First-principles data

crystal; symmetry; theory; result
Be4Al4C2Se3S3; Pmm2; r2SCAN meta-GGA; "shear modulus 68 GPa; Young's modulus 168 GPa"
ZnGa12As2Te13; Cm; r2SCAN, static, by perturbation theory; "powder-averaged static d 63.34 pm/V; largest static d for like polarisations 124.44 pm/V"
MgCo2MnO6; R3; r2SCAN+U; bulk modulus 204 GPa
K2In2BiSb; C2/m; r2SCAN+rVV10; formation energy -0.46 eV/atom